{"compound": "Cd2HfTiO6", "space_group": "R3", "system": "+3% strain along [0001], no Poisson relaxation", "method": "N12", "elastic strain energy [meV per atom]": 5.949, "uniaxial tensile stress (negative in compression) [GPa]": 5.581}
{"compound": "GdY2Ag3In3", "space_group": "Amm2", "system": "ε_biax = -0.5% in the (001) plane", "method": "PET-OMat-S (machine-learned potential)", "elastic strain energy [meV per atom]": 0.362, "direction-averaged in-plane stress σip (positive for tension) [GPa]": -0.507}
{"compound": "baddeleyite TiO2", "system": "+1% strain applied along the [010] axis", "method": "PET-OMat-S (machine-learned potential)", "elastic strain energy [meV per atom]": 0.746, "uniaxial tensile stress (negative in compression) [GPa]": 2.444}
{"compound": "Ga3Al2P4Sb", "space_group": "Imm2", "system": "+4.5% equibiaxial strain in (001), other strain components zero", "method": "GFN1-xTB (tight binding)", "elastic strain energy [meV per atom]": 39.52, "direction-averaged in-plane stress σip (positive for tension) [GPa]": 5.541}
{"compound": "InGa4AlN6", "space_group": "P3", "system": "-1.5% strain applied along the [0001] axis", "method": "LDA", "elastic strain energy [meV per atom]": 2.629, "uniaxial tensile stress (negative in compression) [GPa]": -4.649}
{"compound": "In3B2As5", "space_group": "Imm2", "system": "+3% equibiaxial strain in (100), other strain components zero", "method": "GAM", "elastic strain energy [meV per atom]": 18.71, "direction-averaged in-plane stress σip (positive for tension) [GPa]": 4.176}
{"compound": "Y3NiZn2Al3", "space_group": "P-62m", "system": "+1% strain applied along the [0001] axis", "method": "MACE-MPA-0 (machine-learned potential)", "elastic strain energy [meV per atom]": 0.474, "uniaxial tensile stress (negative in compression) [GPa]": 0.775}
{"compound": "ordered Sn0.45Ge0.15Si0.4", "space_group": "C2", "system": "+2% strain applied along the [001] axis", "method": "BEEF-vdW", "elastic strain energy [meV per atom]": 2.240, "uniaxial tensile stress (negative in compression) [GPa]": 1.319}